Computed values

| Compound | Space group | Case | Functional | Remark | Electron affinity (EA) [eV] | experimental value |
|---|---|---|---|---|---|---|
| (001)-oriented rock-salt zinc oxide surface | - | slab thickness = 6.4 Å | HSE06@PBE | - | 3.99 | ZnO (P63mc): electron affinity 4.35 eV (approximate) |
| (10-10)-oriented wurtzite indium nitride surface | - | slab thickness = 9.2 Å | DFT (PBEsol) | - | 4.85 | InN (P63mc): electron affinity 5.8 eV (approximate value) |
| orthorhombic tin monoxide (SnO) | Pmn21, orthorhombic | isolated sheet, 1 monolayer | optB86b-vdW | - | 3.01 | SnO (P4/nmm): electron affinity 3.8 eV (printed film about 4 nm thick, UPS) |
| (10-11)-oriented rhombohedral Y2TeO6 surface | R-3, rhombohedral | slab thickness = 4.9 Å | DFT (PBEsol) | - | 2.93 | - |
| Ga2AlSbAs2 | P3m1 | (11-20) surface, 8.2 Å film | DFT (PBEsol) | - | 4.13 | - |
| indium(I) chloride (InCl) | - | film with its surfaces parallel to the (001) planes, thickness ≈ 9 Å | DFT (PBE) | - | 3.23 | - |
| diamond (carbon) | - | (110) facet, H-terminated 18.9 Å slab | DFT (LDA) | - | 1.13 | - |
| SnSeS | - | film with its surfaces parallel to the (110) planes, thickness ≈ 8 Å, indexed as {100} in the underlying cubic cell | DFT (PBEsol) | - | 5.14 | - |
| (110)-oriented B2 potassium iodide surface | - | slab thickness = 15.4 Å | DFT (r2SCAN) | - | 1.53 | KI (Fm-3m): electron affinity 1.1 eV |
| orthorhombic indium(I) iodide (InI) | Cmcm, orthorhombic | isolated sheet, 3-layer slab | DFT (r2SCAN) | - | 3.12 | - |
| monoclinic magnesium metasilicate (MgSiO3) | C2/m, monoclinic | (100) facet, slab thickness = 12.6 Å | DFT (PBE) | - | 3.25 | - |
| (010)-oriented orthorhombic FeAsCl surface | Pmn21, orthorhombic | slab thickness = 22.9 Å | DFT (PBEsol) | doubtful | 4.72 | - |
| (11-20)-oriented trigonal Sc2GaAlN4 surface | P3m1, trigonal | slab thickness = 8.3 Å | HSEsol | - | 1.98 | - |
| (11-20)-oriented rhombohedral Si2GeSn surface | R3m, rhombohedral | H-terminated 4.1 Å slab | DFT (LDA) | - | 2.94 | - |
| orthorhombic B3P2N | Cmcm, orthorhombic | isolated sheet, 2-layer slab | hybrid DFT (HSE06) | - | 3.89 | - |
| (010)-oriented monoclinic In3AlAs4 surface | Cm, monoclinic | slab thickness = 8.4 Å | DFT (LDA) | - | 4.17 | - |